DFT results

crystal; space group; case; method; remark; result
near-interface H_i at the Al0.25Ga0.75N(0001)/Al2O3 interface; -; 5.0 Å into the Al0.25Ga0.75N from interface 2, the N face, (000-1), of Al0.25Ga0.75N against Al2O3, bonded to 1 N at charge +1, bonded to 1 Al + 2 Ga at charge -1; HSE06; "one site in one model; this method missed its lab check"; isotropic hyperfine coupling constant A_iso of the 1H nucleus with the most spin density, charge state 0 1188.9 MHz
elementary step CHCHCCHCHCHO* + O* → CHCHCCHCHCO* + OH* on Rh(100); -; -; harmonic transition-state theory on RPBE//rev-vdW-DF2; -; "200 °C forward rate constant per site at unit coverages, log10(k/s⁻¹) 3.1; 300 °C forward rate constant per site at unit coverages, log10(k/s⁻¹) 4.8; 400 °C forward rate constant per site at unit coverages, log10(k/s⁻¹) 6.0; log10(k_rev/s⁻¹) at 300 °C, per site at unit coverages -0.5"
amorphous In-Zn oxide (In:Zn = 2:1); -; "O atom (bonded to 3 In and 1 Zn; 2.82 Å from the defect) at an O vacancy (charge +2; the missing O was bonded to 3 In and 1 Zn; nearest metals In at 2.0 Å, Zn at 2.4 Å, In at 2.5 Å, In at 2.6 Å and Zn at 3.2 Å)"; r2SCAN; "such values missed their lab check; a learned potential made the glass"; "¹⁷O quadrupolar coupling constant C_Q -1.75 MHz; quadrupolar asymmetry parameter ηQ 0.87"
α-cristobalite SiO2(101) with 4.9 single silanols per nm²; -; band of the B-O stretch of O bonded to B and Si (one mode per cell) at the reacting site after the step O-H* + BCl3 → O-BCl2* + HCl, 1.6 nm² cell; PBEsol; the product may have lower forms; bond length averaged over the stretching bonds 1.338 angstrom
rutile TiO2; P4_2/mnm; technetium-for-titanium substitution, net spin 0 μB at charge +3 and 1 μB at charge +2; DD-r2SCAN; "depends on the cell's size; the host also self-traps holes; such barriers missed their lab check, and real ones can be far lower"; "classical hole capture barrier at charge +2 from the configuration coordinate diagram 0.01 eV; Marcus activation energy for hole capture by the defect in charge state +2 0.01 eV"
LaAlO3 in non-crystalline form; -; one N2 molecule, at one cell's bottleneck, in a ring of 2 Al, 2 La and 4 O atoms, centred 1.54 Å from the nearest atom of the undisturbed glass, closest contact N to O 2.32 Å, at the transition state; r2SCAN+rVV10; "a learned potential made the glass; bonds of the glass change; a lower path may be missing"; "maximum guest harmonic frequency in the frozen-host approximation 2330 cm⁻¹; 2nd highest harmonic normal-mode frequency of the gas species with the glass network fixed 420 cm⁻¹; 3rd highest harmonic frequency of the guest (host atoms fixed) 330 cm⁻¹; 4th highest harmonic frequency of the guest (host atoms fixed) 220 cm⁻¹; 5th highest harmonic frequency of the guest (host atoms fixed) 180 cm⁻¹"
NiSi2; Fm-3m; In migration by the vacancy mechanism, on Si's site, paired with a vacancy of Si; r2SCAN; "not checked against measurements; an upper bound; activation energies built on it missed their lab check"; "migration energy for three-dimensional diffusion 1.38 eV; energy of the highest solute–vacancy exchange transition state above the lowest-energy solute–vacancy pair 0.54 eV"
F-covered Cu(100) at a coverage of 7.9 F atoms/nm², starting from the clean surface; -; 1.01 nm² cell; RPBE//r2SCAN+rVV10; r2SCAN+rVV10 missed its lab check on level shifts; "work function 6.45 eV; ΔWF vs. unmodified surface 2.11 eV"
bare TiN(100); -; ordered monolayer of the carboxylic acid C8H8O2 (R-COOH → RCOO* + ½ H2, R = benzyl), 3.2 molecules per nm², 2 per cell; BEEF-vdW on rev-vdW-DF2 geometries; not checked against measurements; "SAM formation energy per molecule vs the unfunctionalized surface and gas-phase precursor (negative if exothermic) -2.37 eV; work function of the bare surface 3.15 eV"
gas-phase dissociation TiCp(NMe2)3⁺ → TiCp(NMe2)2 + NMe2⁺ (rearranged); -; -; ωB97M-V//ωB97X-D3(BJ); not checked against measurements; 0 K dissociation energy 1.81 eV
gas-phase dissociation ZrCl3(dmae) → ZrCl3 + dmae; -; dmae: 2-dimethylaminoethoxo; ωB97M-V//ωB97X-D3(BJ); not checked against measurements; BDE(0 K) 5.60 eV
ZnO; -; complex of a silicon-for-zinc substitution and a copper-for-zinc substitution, charge +2, spin 1/2, about C1 symmetry, nucleus: O with 1 Cu at 1.88 Å and 3 Zn at 1.98 to 2.00 Å, 1.88 Å from the atom with the most spin; r2SCAN on HSE06 geometries; -; "¹⁷O CQ -1.47 MHz; site spin magnetisation (Voronoi-cell integration) 0.082 electrons"